Computed values

Calculations on the Se_O defect in monoclinic hafnium oxide (P2_1/c) (4-fold Hf-coordinated O site, mean distance 2.20 Å, total magnetic moment 1 μB for q = +5 and 0 μB for q = +4) with HSE (remark: it has rearranged away from the named sites; one charge is never the lowest (negative U); an unsure charge correction; such values missed their lab check) yield a Franck–Condon shift dFC in charge state +5, from the geometry of charge state +4 of 0.80 eV, a Huang–Rhys factor on the q = +5 potential energy surface, starting from the q = +4 structure of 23, an effective phonon energy at charge +5, +5/+4 configuration coordinate of 26 meV, a Franck–Condon shift dFC in charge state +4, from the geometry of charge state +5 of 0.95 eV, a Huang–Rhys factor on the q = +4 potential energy surface, starting from the q = +5 structure of 27 and an effective phonon energy at charge +4, +5/+4 configuration coordinate of 29 meV.